DFT results

[r2SCAN] InGaZnO4 (amorphous, low density, 5.24 g/cm³), O atom (neighbours Ga at 1.84 Å (which has 4 O), Ga at 1.85 Å (4 O), In at 2.16 Å (5 O); 2.94 Å from the defect) at an O vacancy (charge 0; the missing O was bonded to 2 Ga and 1 Zn; nearest metals Zn at 1.4 Å, Ga at 1.7 Å, Ga at 2.8 Å, Ga at 3.6 Å and In at 3.7 Å) (remark: such values missed their lab check; a learned potential made the glass): ¹⁷O NMR quadrupolar coupling parameter C_Q = 5.67 MHz, ηQ = 0.43
[transition-state theory on r2SCAN+rVV10 with PBEsol's prefactor] single W adatom on Ru(0001) with In in a quarter of its top layer (remark: not checked against measurements; the slab's magnetism may be an artefact; the added element's arrangement is assumed; the prefactor is assumed, and may be tenfold off): rate constant kex(25 °C) per path for exchange with a surface atom = 2.4e-29 s⁻¹, rate constant kex(100 °C) per path for exchange with a surface atom = 4.4e-21 s⁻¹, rate constant kex(250 °C) per path for exchange with a surface atom = 1.2e-11 s⁻¹, rate constant kex(400 °C) per path for exchange with a surface atom = 1.9e-06 s⁻¹